Simulation summary

crystal, functional, remark, energy of the substitutional As above the most stable state of As there [eV], energy of the pair of substitutional As and a vacancy on Cu sites above the most stable state of As there [eV], energy of the As interstitial or interstitialcy above the most stable state of As there [eV]
As diffusion along the Σ5 (310)[001] symmetric tilt grain boundary in fcc Cu, DFT-r2SCAN, this method missed its lab check, 0.00, 0.49, 0.35